First-principles data

[r²SCAN+rVV10] amorphous lanthanum zirconium aluminum oxide (La₀.₃₅Zr₀.₃₅Al₀.₃O₁.₆₇₅) (remark: a learned potential made the glass): density ρ = 5.234 g/cm^3, Young's modulus of elasticity = 111 GPa, average cation coordination number = 6.03, average distance between bonded atoms = 2.215 Å, formation energy E_f = -3.59 eV atom⁻¹
[r²SCAN+rVV10] amorphous As35Ge15Se50 (remark: a learned potential made the glass): density ρ = 4.421 g/cm^3, Young's modulus of elasticity = 19.1 GPa, average atomic coordination = 2.65, average distance between bonded atoms = 2.425 Å, formation energy E_f = -0.0841 eV atom⁻¹
[r²SCAN+rVV10] amorphous zinc tin germanium tungsten oxide (Zn₀.₄₆Sn₀.₂₃Ge₀.₁₇W₀.₁₄O₁.₆₈) (remark: a learned potential made the glass): density ρ = 5.893 g/cm^3, Young's modulus of elasticity = 84.3 GPa, average cation coordination number = 4.86, average distance between bonded atoms = 1.956 Å, formation energy E_f = -1.79 eV atom⁻¹
[DFT-r2SCAN] a-Ni-N-P (18 at.% N and 6 at.% P, balance Ni) (remark: a learned potential made the glass): density ρ = 7.893 g/cm^3, average atomic coordination = 10.8, average distance between bonded atoms = 2.407 Å, formation energy E_f = 0.0276 eV atom⁻¹
[r²SCAN+rVV10] amorphous tantalum magnesium hafnium oxide (Ta₀.₅₄Mg₀.₃₃Hf₀.₁₃O₁.₉₄) (remark: a learned potential made the glass): density ρ = 7.110 g/cm^3, Young's modulus of elasticity = 97.7 GPa, average cation coordination number = 5.54, average distance between bonded atoms = 2.008 Å, formation energy E_f = -3.12 eV atom⁻¹
[r²SCAN+rVV10] a-Te-Ge (37 at.% Ge, balance Te) (remark: a learned potential made the glass): density ρ = 5.430 g/cm^3, Young's modulus of elasticity = 23.4 GPa, average atomic coordination = 2.81, average distance between bonded atoms = 2.702 Å, formation energy E_f = 0.0585 eV atom⁻¹
[r²SCAN+rVV10] amorphous As26Ga14Se60 (remark: a learned potential made the glass): density ρ = 4.536 g/cm^3, Young's modulus of elasticity = 20.2 GPa, average atomic coordination = 2.66, average distance between bonded atoms = 2.424 Å, formation energy E_f = -0.222 eV atom⁻¹
[r²SCAN+rVV10] amorphous Al54Ba25Si16B5 oxide (remark: a learned potential made the glass): density ρ = 3.554 g/cm^3, Young's modulus of elasticity = 72.1 GPa, average cation coordination number = 4.89, average distance between bonded atoms = 2.140 Å, formation energy E_f = -3.19 eV atom⁻¹
[r²SCAN+rVV10] amorphous aluminum magnesium silicon oxide (Al₀.₆₈Mg₀.₂₂Si₀.₁O₁.₄₄) (remark: a learned potential made the glass): density ρ = 3.056 g/cm^3, Young's modulus of elasticity = 137 GPa, average cation coordination number = 4.55, average distance between bonded atoms = 1.843 Å, formation energy E_f = -3.15 eV atom⁻¹
[DFT-r2SCAN] amorphous Ni-Ta-B alloy (13 at.% Ta and 12 at.% B, balance Ni) (remark: a learned potential made the glass): density ρ = 10.51 g/cm^3, average distance between bonded atoms = 2.474 Å, formation energy E_f = -0.131 eV atom⁻¹
[r²SCAN+rVV10] a-ITZO (In:Zn:Sn = 55:24:21) (remark: a learned potential made the glass): density ρ = 6.634 g/cm^3, Young's modulus of elasticity = 109 GPa, average cation coordination number = 5.34, average distance between bonded atoms = 2.108 Å, formation energy E_f = -1.73 eV atom⁻¹
[r²SCAN+rVV10] a-As-Se-S-Te (29 at.% Se, 20 at.% S and 5 at.% Te, balance As) (remark: a learned potential made the glass): density ρ = 4.128 g/cm^3, Young's modulus of elasticity = 16.2 GPa, average atomic coordination = 2.46, average distance between bonded atoms = 2.408 Å, formation energy E_f = -0.0182 eV atom⁻¹